r2SCAN meta-GGA run on C1b NiMnSb, (110) surface, film thickness 10.3 Å finished: magnetic moment = 1.35 μ_B/atom